crystal  space group  case  method  remark  result
LiH2OCl  Cmcm  +1.5% biaxial strain in the (100) plane, other dimensions held  PBE  -  mean nearest-neighbour distance 1.453 Å; minimum first-shell coordination distance d$_{min}$ of Li 2.047 Å; longest Li–neighbour distance in the first coordination sphere 2.087 Å
corundum divanadium trioxide  -  +3% shear strain between [11-20] and [1-100]  PBEsol  -  mean nearest-neighbour distance 1.944 Å; minimum first-shell coordination distance d$_{min}$ of V 1.942 Å; longest V–neighbour distance in the first coordination sphere 2.020 Å
Ga$_2$AsSb  P3m1  on the lattice of In2AsSb  r²SCAN  -  mean nearest-neighbour distance 2.687 Å; Ga-site bond length averaged over the 4 nearest neighbours 2.746 Å
Al$_3$As$_2$Sb  I-4m2  on the lattice of Ga3As2Sb  PBEsol  -  mean nearest-neighbour distance 2.496 Å; Al-site bond length averaged over the 4 nearest neighbours 2.519 Å
SnSeTe  -  two-dimensional crystal  PBE  -  mean nearest-neighbour distance 2.900 Å; distance between the outermost atomic planes 4.066 Å; a-axis length 3.749 Å; Sn-site bond length averaged over the 6 nearest neighbours 2.981 Å
PdIr$_3$  Pm-3m  on the lattice of Ni3Pd  PBEsol  -  mean nearest-neighbour distance 2.536 Å; Ir-site bond length averaged over the 12 nearest neighbours 2.536 Å
Sc$_2$GeSiO$_7$  Cm  on the lattice of In2GeSiO7  PBEsol  -  mean nearest-neighbour distance 1.769 Å; Sc-site bond length averaged over the 6 nearest neighbours 2.148 Å
Zr$_2$S$_3$Se  P3m1  on the lattice of Sn2S3Se  rev-vdW-DF2  -  mean nearest-neighbour distance 2.596 Å; Zr-site bond length averaged over the 6 nearest neighbours 2.608 Å
YAgS$_2$  R-3m  on the lattice of NaYS2  PBE  -  mean nearest-neighbour distance 2.808 Å; Ag-site bond length averaged over the 6 nearest neighbours 2.916 Å
VYS$_6$  -  two-dimensional crystal, +1.2% biaxial strain in its plane  PBEsol  -  mean nearest-neighbour distance 2.279 Å; distance between the outermost atomic planes 6.248 Å; minimum first-shell coordination distance d$_{min}$ of V 2.398 Å; longest V–neighbour distance in the first coordination sphere 2.650 Å
Cs2Au2Br3Cl3  Fmm2  -3.6% biaxial strain in the (100) plane  PBE  doubtful  mean nearest-neighbour distance 2.729 Å; minimum first-shell coordination distance d$_{min}$ of Au 2.365 Å; longest Au–neighbour distance in the first coordination sphere 2.577 Å; lattice strain perpendicular to the (100) planes 2.628 %
Mn$_2$SeTe  P-4m2  on the lattice of Zn2SeTe  PBE  -  mean nearest-neighbour distance 2.542 Å; Mn-site bond length averaged over the 4 nearest neighbours 2.585 Å
plumbous sulfate  -  two-dimensional crystal, on the lattice of SnSO4  PBEsol  -  mean nearest-neighbour distance 1.626 Å; distance between the outermost atomic planes 4.504 Å; Pb-site bond length averaged over the 3 nearest neighbours 2.344 Å
B$_3$N$_2$Sb  Imm2  on the lattice of B3N2As  PBE  -  mean nearest-neighbour distance 1.659 Å; Sb-site bond length averaged over the 4 nearest neighbours 2.113 Å
Re$_2$SeS$_3$  -  two-dimensional crystal  LDA  -  mean nearest-neighbour distance 2.388 Å; distance between the outermost atomic planes 3.398 Å; a-axis length 3.006 Å; length of lattice vector b 5.655 Å; Re-site bond length averaged over the 6 nearest neighbours 2.418 Å
CdSnGe2O4  I4mm  on the lattice of MgSnGe2O4  rev-vdW-DF2  -  mean nearest-neighbour distance 2.095 Å; Cd-site bond length averaged over the 4 nearest neighbours 2.237 Å